HSE06 hybrid DFT predicts that CaCoGe₂Pd (No. 119) has a speed of sound (shear waves, polycrystal) of 2.532 km/s and a Debye characteristic temperature from elastic data of 319.5 K.
DFT (PBEsol) gives Al₂Cd₃P₄ (No. 15) a speed of sound (shear waves, polycrystal) of 2.385 km/s and a Debye characteristic temperature from elastic data of 283.9 K.
DFT (PBEsol) gives EuGaNi₂ (No. 194) a speed of sound (shear waves, polycrystal) of 2.135 km/s and a Debye characteristic temperature from elastic data of 273.5 K.
DFT (PBEsol) predicts that sodium bismuth titanate (No. 12) has a speed of sound (shear waves, polycrystal) of 2.867 km/s and a Debye characteristic temperature from elastic data of 383.4 K.
DFT (PBEsol) predicts that alpha-scandium has a speed of sound (shear waves, polycrystal) of 3.306 km/s and a Debye characteristic temperature from elastic data of 380.7 K. When it is measured, the transverse speed of sound is 3.07 km/s and the Debye temperature is 360 K (hcp).
DFT (PBEsol) gives Al₂Co₈MoNb (No. 156) a speed of sound (shear waves, polycrystal) of 3.314 km/s and a Debye characteristic temperature from elastic data of 487.5 K.
PET-OMAD-S (machine-learned potential) gives Ba₂Br₃I₃Pb (No. 143) a speed of sound (shear waves, polycrystal) of 1.463 km/s and a Debye characteristic temperature from elastic data of 150.4 K.
PET-OMAD-S (machine-learned potential) gives Pb₃SSe₂ (No. 12) (C2/m order) a speed of sound (shear waves, polycrystal) of 1.687 km/s and a Debye characteristic temperature from elastic data of 185.8 K.